Computed values

| Crystal | Symmetry | Case | Theory | Remark | Surface formation energy [J m-2] | experiment |
|---|---|---|---|---|---|---|
| B3P2As | P3m1 | (11-20) surface, 9.8 Å film | SCAN | doubtful: it includes the strain energy of another functional's geometry | 1.9 | - |
| monoclinic CaLaAgTe3 | P21/m | (010) surface, 10.8-Å-thick slab | DFT (PBEsol) | - | 0.7 | - |
| tetragonal MoRh3Zn2 | P4/mmm | (101) surface, 10.9-Å-thick slab | DFT-LDA | doubtful: it includes the strain energy of another functional's geometry | 2.6 | - |
| IrPdSi2 | P21/m | (001) surface, 12.1 Å film | r²SCAN+SOC | doubtful: it includes the strain energy of another functional's geometry | 2.0 | - |
| rock salt gallium monophosphide | Fm-3m | (001) surface, 5.1-Å-thick slab | PBEsol+D3(BJ) | doubtful: it includes the strain energy of another functional's geometry | 0.9 | GaP (F-43m): surface energy 0.94 J/m² ((110) face, fracture energy, fracture experiments) |
| La3RhPt2In3 | P-62m | (10-10) surface, 6.6 Å film | hybrid DFT (HSE06) | doubtful: it includes the strain energy of another functional's geometry | 1.1 | - |
| orthorhombic Hg3S2Se | Cmc21 | (010) surface, 10.9-Å-thick slab | PET-MAD-S 1.6 (machine-learned potential) | - | 0.2 | - |
| pyrite-type SiN2 | - | (110) surface, 9.4-Å-thick slab | BEEF-vdW | doubtful: it includes the strain energy of another functional's geometry | 4.4 | - |
| Ti2Pd2Ag | P4/mbm | (100) surface, 11.1 Å film | MACE-MPA-0 (machine-learned potential) | - | 1.7 | - |
| orthorhombic ScTi3 | Cmcm | (001) surface, 4.7-Å-thick slab | DFT-LDA | doubtful: it includes the strain energy of another functional's geometry | 1.8 | - |
| cubic CuTeSe | P213 | (001) surface, 6.3-Å-thick slab | DFT (r2SCAN) | - | 0.2 | - |
| orthorhombic Ca2CuO3 (dicalcium cuprate) | Immm | (100) surface, 9.7-Å-thick slab | DFT (PBEsol) | - | 1.5 | - |
| monoclinic LaO2 | C2/m | (010) surface, 10.2-Å-thick slab | DFT (r2SCAN) | - | 1.1 | - |
| Ir3Ni | Pmmm | (110) surface, 4.4 Å film | DFT-LDA | doubtful: it includes the strain energy of another functional's geometry | 3.2 | - |
| tetragonal Ca4BiTe2I | I4/mmm | (100) surface, 9.5-Å-thick slab | DFT-LDA | doubtful: it includes the strain energy of another functional's geometry | 0.4 | - |
| tetragonal Pd5Ni | P4/mmm | (101) surface, 7.9-Å-thick slab | MACE-MPA-0 (machine-learned potential) | - | 1.7 | - |
| rhombohedral Au2AgZn4 | R-3m | (10-11) surface, 7.4-Å-thick slab | DFT (PBEsol) | - | 1.1 | - |
| hexagonal RbMo3Se3 | P63/m | (0001) surface, 6.7-Å-thick slab | SevenNet-l3i5 (machine-learned potential) | - | 0.7 | - |
| anticotunnite dilithium sulfide | - | (010) surface, 3.8-Å-thick slab | rSCAN | doubtful: it includes the strain energy of another functional's geometry | 0.5 | - |
| Pb2HgF6 | Immm | (100) surface, 8.2 Å film | r²SCAN+rVV10 | doubtful: it includes the strain energy of another functional's geometry | 0.4 | - |
| tetragonal Co2NiGa3 | P4/mmm | (110) surface, 3.9-Å-thick slab | hybrid DFT (HSE06) | doubtful: it includes the strain energy of another functional's geometry | 0.6 | - |
| HfTiNi2 | R-3m | (11-20) surface, 4.1 Å film | hybrid DFT (HSE06) | doubtful: it includes the strain energy of another functional's geometry | 2.0 | - |
| Ba2GaSnAs | P21/m | (010) surface, 6.9 Å film | DFT (r2SCAN) | - | 0.7 | - |
| trigonal GaB3N3P | P3m1 | (11-20) surface, 7.2-Å-thick slab | hybrid DFT (HSE06) | - | -0.1 | - |